First-principles data

formula & symmetry & functional & isotropic Migdal–Eliashberg critical temperature [K] \\
\hline
S5 Sc6 & C2/m & isotropic Eliashberg theory in r2SCAN & 0.1 \\
Al1 C1 Y1 & Cmcm & isotropic Eliashberg theory in r2SCAN & 0.0 \\
SrCa3Cu & P21/m & isotropic Eliashberg theory in PBEsol & 0.0 \\
SmZn2 & Imma & isotropic Eliashberg theory in r2SCAN & 3.0 \\